DFT results

Q: What does DFT (r2SCAN) give for Sc2HfPt2 (space group P4/mbm)?
A: The Hf-site V_zz is 23.2 ×10²¹ V/m².

Q: What does DFT (r2SCAN) give for the Mössbauer hyperfine parameters of 197Au in Sr2AuSi3 (space group #69)?
A: The quadrupole splitting ΔE_Q of Au is 4.30 mm/s, the Au-site V_zz is 40.5 ×10²¹ V/m² and the asymmetry parameter of the electric field gradient at Au is 0.03.

Task: estimate the r2SCAN with HSE06 band edges result for Ge-site Al in lithium niobate-type ZnGeO3 (in the growth that favours it most).
Answer: ΔH_f (E_F = E_VBM + E_g/2) 0.67 eV

Task: estimate the r2SCAN shifted to the HSE06 gap result for RbCoVSe3 (space group #11).
Answer: direct optical absorption coefficient α at λ = 589 nm 36 per μm

Q: What does DFT (r2SCAN) give for La2MnPd3Sn4 (space group #115)?
A: The stiffness coefficient c44 is 8.9 GPa.

Task: estimate the DFT (r2SCAN) result for LaOsGe3 (space group #107).
Answer: absolute value of the nuclear quadrupole coupling constant of osmium 79.6 MHz and frequency of the uppermost Os NQR line 39.8 MHz

Task: estimate the r2SCAN+SOC result for MnAuZn (space group #189).
Answer: orbital moment of Mn for a-axis magnetisation -0.012 Bohr magnetons

Task: estimate the r2SCAN+SOC result for Y2Ru3Al (space group #166).
Answer: MCA constant 0.97 MJ/m³, E_MAE 0.22 meV per magnetic atom, μ₀H_a 11 T, magnetic hardness parameter κ 5.02 and upper limit of the energy product 10 kJ/m³

Q: What does r2SCAN with HSE06 band edges give for Ba-site La in Ba2ScO3F (space group #107) (site 2a at 0 0 0.28, in the growth that favours it most) (remark: further charges may be stable)?
A: The ΔH_f (E_F = E_VBM + E_g/2) is -0.67 eV.

Q: What does DFT (r2SCAN) give for RbEuTiO4 (space group #129)?
A: The net spin moment is 0.86 μ_B/atom.

Task: estimate the r2SCAN+SOC result for HfFe6Ga6 (space group #71).
Answer: MCA constant 0.44 MJ/m³, E_MAE 0.083 meV per magnetic atom, μ₀H_a 1.2 T, magnetic hardness parameter κ 0.83 and upper limit of the energy product 160 kJ/m³

Q: What does r2SCAN with HSE06 band edges give for F on O's site in wolframite-type InVO4 (space group P2/c) (site 4g at 0.29 0.4 0.04, in the growth that favours it most) (remark: further charges may be stable)?
A: The charge-state 0 formation energy (E_F at the VB maximum) is 0.26 eV.